Computed values

## kyawthuite (BiSbO4), +2% (001) biaxial strain, out-of-plane dimension fixed
GGA-PBEsol results
energy relative to the unstrained cell: 8.378 meV/atom
mean in-plane stress, positive in tension: 5.276 GPa

## monoclinic Ge2Sb2Te5 [Cm, #8]
r²SCAN results
volume: 31.8 Å³ per atom

## Au2In3Sn [R3m], +1.5% uniaxial strain along [1-100]
PBE+D3(BJ) results
density of states within about 0.2 eV of the Fermi level: 0.355 states/eV per atom

## La2YScO6 [Pm]
GGA-PBE results
remark: doubtful
hole mass (harmonic mean over directions): 2.667 m_e

## cubic BaSrTi2O6 (barium strontium titanium oxide) [Fm-3m, #225]
GLLB-SC results
mean electron mass: 0.75 electron masses

## hexagonal MoSSe [P-6m2, #187], +1% uniaxial strain parallel to [0001]
LDA results
volume: 18.4 Å³ per atom

## orthorhombic Cd-Al compound Cd5Al3 [Amm2, #38]
PET-OMat-S (machine-learned potential) results
remark: without LO-TO splitting
top optical phonon: 273 cm⁻¹

## rock-salt HfC [Fm-3m], +0.5% uniaxial strain along [001]
AM05 results
remark: doubtful: the differences between the cells may be largely numerical noise or rounding; without LO-TO splitting
top optical phonon: 465 cm⁻¹

## tetragonal Fe-Pt-Ni compound Fe4Pt5Ni7 [P-4m2, #115]
EAM (force field) results
lowest optical phonon at the zone centre (negative if imaginary): 54.77 cm⁻¹

## rhombohedral AlBN2 [R3m, #160]
GGA-PBE results
remark: doubtful
hole mass (harmonic mean over directions): 0.684 m_e

## hexagonal ZrSeTe [P-6m2, #187]
LDA results
remark: doubtful
density of states within about 0.2 eV of the Fermi level: 0.405 states/eV per atom

## monoclinic InGa4AlN6 (indium gallium aluminum nitride) [Cm, #8], +1% isotropic strain within the (010) plane
PET-OMat-S (machine-learned potential) results
volume: 12.4 Å³ per atom

## tetragonal SnSi2C3 [I-4m2, #119], -1.2% isotropic strain within the (001) plane
SCAN results
volume: 11.9 Å³ per atom

## GaAlO3 [R3c]
LAK results
hole mass (harmonic mean over directions): 1.570 m_e

## rutile-type CaBr2, external pressure of 3 GPa
GGA-PBE results
mean electron mass: 0.74 electron masses

## tetragonal HfTiO4 (hafnium titanium oxide) [I-4m2, #119], +1.5% isotropic strain within the (110) plane
SCAN results
remark: doubtful
hole mass (harmonic mean over directions): 2.721 m_e